First-principles data

r2SCAN meta-GGA predicts that Mo2YLaN6 (No. 6) has a formation energy referenced to the P21/m phases of YMoN3 and LaMoN3 of 17.82 meV atom⁻¹.